We ran r2SCAN meta-GGA on K2Os3WO12 (space group Cm) and found that its binding energy per atom relative to free atoms (SOC included) is 5.30 eV/atom.